Computed values

Formula; Space group; System; Functional; Remark; Result
interstitial O₂ in amorphous In-Ga-O (In:Ga = 1:5); -; adjacent to a void, where the 0 charge state is a spin-triplet O₂ molecule with one O coordinated to In at 2.55 Å and the other to no cation, EF at the conduction band edge, with respect to gaseous O₂; DD-PBE0; "a learned potential made the glass; not checked against measurements, and a related check on crystals missed; without dispersion; one site in one model"; "defect formation energy E^f[X^q] for q = -1 -0.19 eV; defect formation energy E^f[X^q] for q = -2 -1.45 eV"
the reaction SiH3CH3* → CH3* + SiH3* on Si-terminated CoSi2(111) precovered with 16.1 Si per nm²; -; 1.12 nm² cell; r2SCAN+rVV10//rev-vdW-DF2; the same calculation in rev-vdW-DF2 missed its lab check on clean surfaces' barriers; "forward activation barrier from the adsorbed reactant 1.39 eV; reverse activation energy relative to the separately adsorbed products 2.62 eV; energy of the activated complex relative to the reactant in the gas phase 1.13 eV; TS energy shift, covered minus clean surface, gas-referenced -0.24 eV"
outward diffusive transport of fluorine at the stepped (321)-oriented Mo surface; -; 10.8 F/nm² adlayer (6 per cell), initial state: weakest-bound atom at its most stable site up to 2.15 Å deep, final state: at its most stable surface site, others adsorbed throughout; rev-vdW-DF2; "not checked against measurements; a lower route may have been missed"; "effective barrier for the overall process, ZPE not included 0.26 eV; ZPE(TS) − ZPE(IS) -0.01 eV; pre-exponential factor k0 of the rate coefficient at 300 °C 5.2e+12 s⁻¹"
HN(CH₃)₂ on the Al/Cu-terminated (101) facet of the θ phase of CuAl₂; -; -; r2SCAN+rVV10//rev-vdW-DF2; the same calculation in rev-vdW-DF2 missed its lab check on binding energies; "harmonic-oscillator adsorption free energy at 10 Pa, 200 °C -0.09 eV; harmonic-oscillator adsorption free energy at 10 Pa, 300 °C 0.15 eV; harmonic-oscillator adsorption free energy at 10 Pa, 400 °C 0.39 eV"
hydroxylated (101) surface of α-cristobalite SiO₂ with 4.9 single silanol groups nm⁻²; -; "etch step (*O)2SiF2 + HF(g) + NH3(g) → (*O)SiF3 + *OH + NH3(g) (HF breaking the Si-O back bond, with NH3 as the proton's relay; once the site has reacted with 1 HF), 1.63 nm² surface cell"; r2SCAN+rVV10; "not checked against measurements; a proton is already shared or passed in the adsorbed state"; co-adsorption energy of both molecules before reaction (negative if bound) -1.74 eV
amorphous In-Ga-O with In:Ga = 1:2; -; "Ga atom (bonded to 4 O; 3.84 Å from the defect) at an O vacancy holding two H (charge +2; as one H on metal and a hydroxyl; the missing O was bonded to 2 Ga; nearest metals Ga at 1.8 Å, Ga at 2.0 Å, Ga at 2.7 Å, In at 3.3 Å and In at 3.5 Å)"; HSE06 on r2SCAN geometries; "such values missed their lab check; a learned potential made the glass"; ⁷¹Ga QCC (C_Q) 20.7 MHz
NiAl intermetallic; #221; substitutional Sb on the Al site, rich limits from the elemental reference phases or the onset of spontaneous vacancy formation, neglecting secondary compound phases; optB86b-vdW on r2SCAN geometries; not checked against measurements; "dissolution energy of Sb from bulk Sb (Ni-rich) 0.73 eV; dissolution energy of Sb from bulk Sb (Al-rich) 1.80 eV"
adsorbed Ti(CH₃)Cl₃ on the aluminum-terminated (110) surface of Al₃Ti already bearing 7.1 CH₃ per square nanometer; -; surface cell area 1.4 nm²; rev-vdW-DF2; "this method missed its lab check on clean surfaces; an adsorbed state may be short-lived; the layer has a lower arrangement that the search missed; the search may have missed a lower arrangement of the layer; the layer is metastable; it binds differently on the clean surface"; adsorption energy penalty vs. the clean surface (positive = weaker binding) 1.89 eV
polar orthorhombic (Pca21) HfO₂ with Ca on 6.25% of the cation sites and compensating vacancies on 3.12% of the O sites; -; epitaxially strained to the (001) plane of the polar phase at -2% biaxial strain, in its own lowest-energy orientation, single Hf₃₀Ca₂O₆₂ SQS; LDA; not checked against measurements; "shortest edge length of the pseudo-cubic unit cell 4.881 angstrom; intermediate pseudocubic lattice parameter 5.086 angstrom; longest cell edge in the pseudocubic setting 5.218 angstrom"
monoclinic HfO₂(001) after fluorination, with 7.6 F atoms/nm² in bridge sites; -; "surface Hf atom (bonded to 4 O and 2 F, and to Cl of the adsorbate; 1.1 Å below the adsorbate-free surface's top heavy atom) beside reacted SiCl4 (split into Cl3Si (on Hf and O) and Cl (on Hf)), adsorbate coverage of 0.95 per nm²"; r2SCAN+rVV10; "one of several forms of this termination; the surface is metastable, as it has a lower form; other products may be lower"; "smallest bond length d(Hf–O) 1.92 angstrom; largest bond length d(Hf–O) 2.23 angstrom; smallest bond length d(Hf–F) 2.09 angstrom; largest bond length d(Hf–F) 2.16 angstrom; surface–adsorbate Hf–Cl bond length 2.81 angstrom"
reactant adduct in the vapor-phase protolysis step VCl₄ + N₂H₄ → V(NH₂NH)Cl₃ + HCl; -; S = 1/2; ωB97M-V//ωB97X-D3(BJ); not checked against measurements; 298 K enthalpy referenced to the isolated reactants -82.3 kJ/mol
wurtzite AlN; -; substitutional Pt on the Al site, q = +1, S = 2/2, n_def = 1×10²⁰ cm⁻³, without phonon–carrier scattering, orientational average; PBEsol (partly with r2SCAN force constants) + T-matrix and Boltzmann transport; "the same calculation in r2SCAN missed its lab check on dopants that give free carriers; the defect's scattering is probably a little low; leaves out scattering by the defect's spin or reorientation"; "κL at 200 K 115 W/(m K); κL at 400 K 81.9 W/(m K); κL at 600 K 62.3 W/(m K)"